Calculated properties

crystal	space group	functional	remark	magnetic moment [μB/atom]
MnHf3N3	#123	r2SCAN	-	0.27
RbRh2Ge2	#139	r2SCAN	-	0.00
CsTaN2	#122	r2SCAN	-	0.00
Nb4SiTe4	Ibam	r²SCAN+rVV10	-	0.00
weberite-type La3TaO7	-	r²SCANh	-	0.00
rock-salt ScBi	Fm-3m	r²SCAN+rVV10	-	0.00
Sr2Sb2O2S3	#12	r2SCAN	-	0.00
Rb3Cu3Bi2	#166	r²SCAN+rVV10	-	0.00
InAsO4	Cmcm	r²SCANh	-	0.00
La2CuRhO6	R-3	r²SCAN+rVV10	-	0.20
Rb2AlCrF6	#225	r²SCAN+U	-	0.50
HfTeS	#156	r²SCAN+rVV10	-	0.00
Rb2Co3As2O9	C2	r2SCAN	-	0.00
CrVTeBr3	Ima2	r²SCAN+U+rVV10	the magnetic order is undecided	0.00
CsBiMo2O8	P-3	r²SCAN+rVV10	-	0.00
rubidium tetrafluoroaluminate	#63	r²SCAN+rVV10	-	0.00
YZnPO	R-3m	PBE	-	0.00
KTiO(BO3)	#143	r2SCAN	-	0.00
TiF2	Fm-3m	HSE06	-	0.00
Pu2C3-type cerium sesquicarbide	-	r2SCAN	-	0.00
LaCeSc2O6	Pmc21	r²SCAN+U	-	0.00
vanadium monoxide	#194	r²SCANh	-	0.00
Mg2VO3	P-3m1	HSE06	-	0.00
Li5BrCl4	#36	PBE	-	0.00